Simulation summary

Calculations on AgBaGa$_6$ [P4/mmm] with PET-OMat-S (machine-learned potential) (remark: without LO-TO splitting) yield a highest Γ-point phonon frequency of 190 1/cm. With MACE-MPA-0 (machine-learned potential), we obtain for Al$_2$Co$_3$Ni [Cm] (+1.6% biaxial strain in the (100) plane, other dimensions held) a strain energy E$_s$ of 5.805 meV/atom and an average of the two in-plane principal stresses (tension taken as positive) of 4.779 GPa. Calculations on Mn$_4$O$_9$P$_2$ [Pnma] with vdW-DF yield a net magnetic moment μ of 1.33 Bohr magnetons per atom. Calculations on Fe$_2$S$_6$Y [P$\bar{3}$1m] with HSEsol yield a net magnetic moment μ of 0.11 Bohr magnetons per atom.